Formula	Symmetry	Case	Theory	Result	experimental value
In4NSb3	I-42m, No. 121	-	PBEsol	atomic volume 28 Å³ per atom	-
2H-MoTe2	P63/mmc	+3% shear strain between [11-20] and [0001]	rVV10	calculated E_gap 0.7 eV	unstrained MoTe2 (2H, P63/mmc): band gap 1.0 eV (bulk, indirect)
WHfS2Se2	Cm, No. 8	-	SCAN+rVV10	electronic density of states near the Fermi level (within about 0.2 eV) 0.527 states/eV per atom	-
Cu3SbSe4	I-42m	-2.25% biaxial strain in the (110) plane, other dimensions held	PBEsol	calculated E_gap 0.0 eV	unstrained Cu3SbSe4 (I-42m): band gap 0.31 eV (298 K)